ordered WSi₀.₅Ge₁.₅ (Amm2); PET-MAD-S 1.6 (machine-learned potential); formation enthalpy 0.04 eV/atom
IrPtSi2 (Pmc21), 1 + 1 superlattice; vdW-DF3-opt1 (remark: doubtful: it includes the strain energy of another functional's geometry); formation enthalpy -0.72 eV/atom
D022 niobium trialuminide; RPA@r²SCAN; formation enthalpy -0.46 eV/atom
W2IrRh (Pmma), 2 + 2 superlattice; r²SCAN; formation enthalpy -0.22 eV/atom
Pb4Cd2Se3S3 (Pmmn), 2 + 2 superlattice; HSE06; formation enthalpy -0.58 eV/atom
Sc₃TiNiPt (P4/mmm), 1/1 superlattice; r²SCAN (remark: doubtful: the cell isn't fully relaxed); formation enthalpy -0.59 eV/atom
MgAlGaSe₄ (P2), 2/2 superlattice; PET-OMAD-S (machine-learned potential); formation enthalpy -0.84 eV/atom
Hf₂Ge (I4/mcm); MS2 (remark: doubtful: it includes the strain energy of another functional's geometry); formation enthalpy -0.73 eV/atom
HfTiZr₂Ta₄Ge₄ (P4mm), 1/1 superlattice; r²SCAN; formation enthalpy -0.64 eV/atom
ordered Ni₃Si₀.₅Ge₀.₅ (R-3m), 2/2 superlattice; r²SCAN; formation enthalpy -0.35 eV/atom
Zr₄RuRh₃ (Amm2); r²SCAN; formation enthalpy -0.83 eV/atom
Li4Ag (I4/m); rSCAN (remark: doubtful: it includes the strain energy of another functional's geometry); formation enthalpy -0.10 eV/atom
FeCo₂Pt₂Pd₃ (P4/nmm), 2/2 superlattice; PBEsol; formation enthalpy -0.02 eV/atom
TiVB2 (P21/c), 2 + 2 superlattice; MS1 (remark: doubtful: it includes the strain energy of another functional's geometry); formation enthalpy -0.80 eV/atom
CrFeNi8 (P4/n), 2 + 2 superlattice; MS0 (remark: doubtful: it includes the strain energy of another functional's geometry); formation enthalpy 0.01 eV/atom
Sc₄IrNi₂Zn (R-3m); MACE-MPA-0 (machine-learned potential); formation enthalpy -0.61 eV/atom